First-principles data

With HSE06, we obtain for a (101) film of IrAuSn4 (about 11 Å thick ({111} on the underlying cubic axes), with Ge for the outermost Sn) a calculated VBM–CBM gap of 0.00 eV.

With HSEsol, we obtain for the (11-20) face of discandium carbide (Sc2C) (space group P-3m1) (9.9 Å film) a calculated VBM–CBM gap of 0.00 eV.

Calculations on Ag2MgBa3(1 1 0) surface (space group P4/mmm) (8.6 Å film) with HISS yield a calculated VBM–CBM gap of 0.00 eV.

With PBEsol, we obtain for the (100) surface of Sc6CN2 (space group C2/m) (6.9 Å film) a calculated VBM–CBM gap of 0.00 eV.